{"formula": "bare Si0.5Ge0.5(100), with buckled dimers (p(2×2))", "case": "C atom (bonded to H, 2 C and O) of intact adsorbed iPrOH, coverage 0.82 per nm²", "xc": "r2SCAN+rVV10", "remark": "one random arrangement of the alloy", "d(C–H) [Å]": 1.09, "minimum bond distance r_min(C–C) [Å]": 1.50, "longest C–C bond length [Å]": 1.51, "d(C–O) [Å]": 1.51, "z − z(top heavy atom of the adsorbate-free surface) [Å]": 1.3}
{"formula": "cubic yttria", "case": "Si_Y, charge 0, spin 1/2, on the Y site with 6 O at a mean 2.28 Å, about C1 symmetry, nucleus: Si with 4 O at 1.66 to 1.69 Å, part of the defect, 3.77 Å from the atom with the most spin", "xc": "PBEsol on HSE06 geometries", "remark": "this charge is never the stable one; the isotropic part lacks core polarization", "isotropic hyperfine interaction with the ²⁹Si nucleus [MHz]": -31.1, "axial spin-dipolar term b of the ²⁹Si A-tensor (A∥ = a_iso + 2b) [MHz]": -0.66}